Task: estimate the r²SCAN molecular dynamics result for the Mg recoil in MgO [No. 225] (bonded to 6 O, 184-atom cell at 0 K, kicked about 3° off [211], 37° from pointing at a bonded neighbour, on a line that passes 1.1 Å from the O atom 3.5 Å ahead) (remark: this method missed its lab check in oxides; from the kinematics of one head-on collision with a free atom).
Answer: lowest Xe ion impact energy that can deliver the threshold recoil for any residual damage 102 eV and E<sub>min</sub> of electrons to transfer E<sub>d</sub> (any surviving defect) 422 keV

Q: What does r²SCAN molecular dynamics give for the Si recoil in Si [No. 227] (bonded to 4 Si, 144-atom cell at 0 K, kicked along [0.29 0 -1], 44° from pointing at a bonded neighbour, on a line that passes 1.4 Å from the Si atom 4.3 Å ahead) (remark: not checked against measurements; may depend on the cell's size, as an interstitial ended nearer an image of its vacancy; may be too low, as the damage wasn't relaxed; from the kinematics of one head-on collision with a free atom)?
A: The lowest Xe ion impact energy that can deliver the threshold recoil for any residual damage is 40.8 eV and the E<sub>min</sub> of electrons to transfer E<sub>d</sub> (any surviving defect) is 245 keV.